[HSE] Hf2IrPd [I4/mmm] (remark: without LO-TO splitting): highest phonon wavenumber at q = 0 (without LO–TO splitting) = 146 1/cm